{"formula": "RuLaSbO6", "sg": "P312", "xc": "r2SCAN+rVV10", "largest on-site spin moment [Bohr magnetons]": 1.302}
{"formula": "PtTa2S6", "sg": "C2/m", "case": "Br substituting for S (site 2 of 3), 1 in 18", "xc": "MACE-MPA-0 (machine-learned potential)", "remark": "doubtful: it includes the strain energy of another functional's geometry", "energy of substitution [eV]": 0.32}
{"formula": "Si2AsNO", "sg": "P21", "xc": "DFT-r2SCAN", "calculated band gap Eg [eV]": 3.09}
{"formula": "Na3Ba3Sb2Bi", "sg": "P-62m", "xc": "DFT-PBEsol", "hole effective mass (harmonic mean over directions) [m_e]": 0.212}